Computed values

When LuTaN2F2 (P-4m2) is calculated with SevenNet-0 (machine-learned potential), the softest optical mode frequency at q = 0 (negative if unstable) is -101.6 cm⁻¹.

We ran PBE on an isolated sheet of Ge2SSe (in-plane strain: +4.8%, biaxial) and found that its conduction band minimum below the vacuum level is 3.62 eV.

When KNbO2S (P4mm) (+1.5% biaxial strain in the (001) plane) is calculated with MACE-MPA-0 (machine-learned potential), the volume is 19.9 Å3/atom.

When Hf4Zr2CP5 (Cm) is calculated with r2SCAN, the density of states within about 0.4 eV of the Fermi energy is 0.361 states/eV per atom.

When Ti3NbSi8 (No. 25) is calculated with PBEsol, the crystal density is 4.531 g/cc, the ⟨d_NN⟩ is 2.496 Å, the a-axis lattice constant is 3.520 Å, the unit-cell parameter b is 3.572 Å, the lattice constant c is 13.44 Å and the ⟨d_NN⟩ (Nb site, 10-fold coordination) is 2.698 Å.

When CoVP (No. 62) is calculated with PBE, the a-axis lattice constant is 5.857 Å, the unit-cell parameter b is 3.507 Å and the lattice constant c is 6.684 Å.

When Al2GaB3N6 (No. 8) (-0.75% [010] uniaxial strain) is calculated with PBE+D3(BJ), the strain energy per atom is 1.033 meV per atom and the axial stress under uniaxial loading (tensile positive) is -4.700 GPa.

We ran PBEsol0 on BiTlSe2 (No. 166) and found that its calculated energy gap is 1.07 eV.

When AlGaIn2As4 (No. 160) is calculated with mBJ, the calculated lowest direct bandgap is 0.771 eV.

When AlInPAs (No. 6) (with the lattice vectors of InAlPSb) is calculated with MS2, the calculated lowest direct bandgap is 0.983 eV.

When LiIrGa2 (Fm-3m) (+3% biaxial strain in the (001) plane) is calculated with LDA, the density of states within about 0.2 eV of the Fermi energy is 0.409 states/eV per atom and the Fermi velocity averaged over the Fermi surface is 7.671 10⁵ m/s.

When W2Ni (No. 225) is calculated with PBE, the density of states within about 0.2 eV of the Fermi energy is 1.246 states/eV per atom and the Fermi velocity averaged over the Fermi surface is 3.560 10⁵ m/s.